DFT results

Crystal & System & Functional & Remark & Change in adsorption energy relative to the clean surface (positive = weaker binding) [eV] \\
\hline
HCO adsorbed on Ru(0001) precovered with 5.9 Cl per nm² & 1.02 nm² cell & optB88-vdW//rev-vdW-DF2 & the same calculation in rev-vdW-DF2 missed its lab check on clean surfaces; an adsorbed state may be short-lived & 0.15 \\
N$_{2}$O adsorbed on the Rh(111) surface with 1.9 preadsorbed Cp ligands per nm² & 1.57 nm² cell & rev-vdW-DF2 & this method missed its lab check on clean surfaces; the clean surface's cell may differ in width & -0.16 \\
SiH$_{2}$CH$_{3}$/iPr-amd-covered CoSi$_{2}$(111) (Si-terminated, 1.3 iPr-amd/nm²) & 1.49 nm² cell, iPr-amd: N,N'-diisopropylacetamidinate & rev-vdW-DF2 & this method missed its lab check on clean surfaces; the clean surface's cell may differ in width & 0.23 \\
atomic H adsorbed on Al/Ni-terminated NiAl(110) precovered with 8.5 H per nm² & 1.64 nm² cell & optB88-vdW//rev-vdW-DF2 & the same calculation in rev-vdW-DF2 missed its lab check on clean surfaces; the clean surface's cell may differ in width & 0.21 \\
Ir(hfac)(CO)2 adsorbed on Ir(211) precovered with 2.2 Si per nm² & 1.82 nm² cell, hfac: hexafluoroacetylacetonate & RPBE//rev-vdW-DF2 & the same calculation in rev-vdW-DF2 missed its lab check on clean surfaces; an adsorbed state may be short-lived; it binds differently on the clean surface & 0.83 \\
HCOOH(ads) on (CH$_{3}$)$_{3}$CN-precovered Mo(110) with a (CH$_{3}$)$_{3}$CN areal density of 1.7 × 10^14 cm⁻² & 1.75 nm² cell & RPBE//rev-vdW-DF2 & the same calculation in rev-vdW-DF2 missed its lab check on clean surfaces; the clean surface's cell may differ in width & 0.03 \\
MoBr4 adsorbed on Si-terminated tetragonal MoSi2(112) precovered with 5.6 I per nm² & 1.24 nm² cell & RPBE//rev-vdW-DF2 & the same calculation in rev-vdW-DF2 missed its lab check on clean surfaces; the surface itself rearranges; the layer rearranges into a higher form than its reference, and a lower one may exist; it may split as it lands; the search may have missed a lower arrangement of the layer & 4.18 \\
atomic Al adsorbed on Al-terminated RuAl(100) precovered with 14.9 Al per nm² & 1.61 nm² cell & r²SCAN+rVV10//rev-vdW-DF2 & the same calculation in rev-vdW-DF2 missed its lab check on clean surfaces; the layer is metastable; the clean surface's cell may differ in width & -1.06 \\